First-principles data

DFT-r2SCAN gives Sr₅Ge₃ (I4/mcm) a reflectance (450 nm) of 51 %, a reflectance (550 nm) of 47 %, a reflectance (633 nm) of 41 % and a reflectance (650 nm) of 39 %.